Calculated properties

formula & space group & functional & energy of formation [eV per atom] \\
\hline
Sr4Ca5La & P4/mmm & r²SCAN & 0.04 \\
cubic Laves phase YbAl2 & - & r²SCAN & -0.49 \\
Zr5Ge3O & No. 193 & r²SCAN & -1.39 \\
LaSbO & I4/mmm & r²SCAN & -2.46 \\
Sc3Rh2Cu & No. 123 & r²SCAN & -0.80 \\
Bi2ZnFeO6 & No. 99 & r2SCAN+U & -1.38 \\
YCuSnSe3 & No. 63 & r²SCAN & -1.07 \\
BaMgPtGe2 & No. 119 & r²SCAN & -0.66 \\
Sr6Mg23 & No. 225 & r²SCAN & -0.08 \\
LiScSi2O6 & P21/c & r²SCAN & -3.17 \\
Er2Ni2In & No. 127 & r²SCAN & -0.56 \\
CrCo5Ir6 & No. 71 & r²SCAN & 0.01 \\